Calculated properties

cubic lanthanum oxide, P at an interstitial site (P_i), Δμ_i = 0 for all elements, relative to the elemental phases / DFT-HSE06 (remark: a lower state may be missing; not checked against measurements) / E_f(q = +3, E_F = E_VBM): -7.16 eV / E_f(q = +1, E_F = E_VBM): -0.84 eV / E_f(q = -1, E_F = E_VBM): 5.83 eV / E_f(q = -3, E_F = E_VBM): 13.09 eV
hydroxylated α-Al2O3(0001), with 15.3 bridging OH per nm², intact adsorbed WOCl4, coverage 0.73 per nm² / r2SCAN on r2SCAN+rVV10 geometries (remark: a bond of the surface opens) / adsorbate-induced vacuum level shift relative to the adsorbate-free surface: 1.44 eV
silicon, Au-Sn pair (Au_Si–Sn_Si), charge 0, spin 1/2, about Cs symmetry, nucleus: Si with 4 Si at 2.36 to 2.37 Å, 3.82 Å from the atom with the most spin, mean of 2 alike / DFT-HSE06 (remark: the isotropic part lacks core polarization) / ²⁹Si isotropic hyperfine coupling constant: -12.3 MHz / A_dip(²⁹Si) (A∥ = A_iso + 2A_dip): -2.60 MHz
vanadium (Im-3m, No. 229), Cl at an interstitial site (Cl_i), preferred site, Cl with 6 V nearest neighbors, HCl as Cl source and H2 as by-product / r2SCAN+rVV10 on rescaled r2SCAN geometries (remark: not checked against measurements; run without spin, though r2SCAN would give the crystal moments) / energy of solution ΔE_sol (ZPE not included): 1.54 eV / ZPE-corrected solution energy (ZPE from r2SCAN): 1.57 eV
extra F atom at an interstitial site in an amorphous Ta2O5 stack between TiN(001) electrodes, O-enriched by 5.2 per nm², 2.0 Å from the outermost electrode layer at interface 1, areal density 8.6×10¹³ cm⁻² / LAK (remark: one site in one model; not checked against measurements) / E^f at E_F of the metal electrode, vs. F2 molecules: -2.94 eV
product complex formed when Ti(CH3CH(CH3)O)4 is protonolyzed by HCOOH in the gas phase to Ti(CH3CH(CH3)O)3(HCOO) and CH3CH(CH3)OH, total electron spin 0 / ωB97X-D3(BJ) / Ti–O distance (bond broken in the reaction): 2.11 angstrom / Mayer bond order of the Ti–O bond broken in the reaction: 0.40 / H–O distance (bond broken in the reaction): 1.62 angstrom / Mayer bond order of the H–O bond broken in the reaction: 0.17 / Ti-O bond distance (bond that forms during the reaction): 2.01 angstrom / Ti–O Mayer BO (bond made in the reaction): 0.51
hydroxylated m-HfO2(-111) with 2.3 terminal and 2.3 bridging OH groups per nm², band of the bend of OH bonded to two Hf (mixed with the Hf-O stretch of OH bonded to two Hf; the 4th highest in wavenumber of 4 such; one mode per cell) at the reacting site after the step O-HfCl3* + H2O → O-HfCl2(OH)* + HCl (earlier: HfCl4 binds at O-H and loses Cl as HCl), in-plane cell area of 1.3 nm² / r2SCAN+rVV10 (remark: such values missed their lab check in r2SCAN+rVV10; the product may have lower forms) / ω_harm: 487 cm^-1 / ω_harm (D in place of H): 385 cm^-1
a-InGaO (In:Ga = 1:1), hydroxyl's O at interstitial H (charge -1; with two electrons trapped on metals) / LAK ΔSCF on r2SCAN geometries (remark: a learned potential made the glass; without the cell's charged background, about 0.2 eV higher per unit of positive charge; some sites may ionize in a larger cell; some sites aren't minima in HSE06; most sites include a lasting rearrangement of the glass; most sites are probably less stable than at charge +1) / O 1s BE shift vs. the defect-free film's O mean (average of 32 sites): 1.12 eV / O 1s chemical shift with respect to the average O 1s binding energy in the defect-free film, lowest of 32 sites: 0.25 eV / highest O 1s core-level shift among 32 sites, relative to the mean O 1s binding energy of the defect-free film: 2.34 eV / avg. ΔBE(O 1s) (3 sites bonded to 2 Ga, vs. mean O BE of the defect-free film): 1.41 eV / O 1s XPS binding energy shift from the oxygen average of the defect-free film, mean of the 9 sites coordinated to 2 In and 1 Ga: 1.27 eV / avg. ΔBE(O 1s) (7 sites bonded to 3 In, vs. mean O BE of the defect-free film): 1.14 eV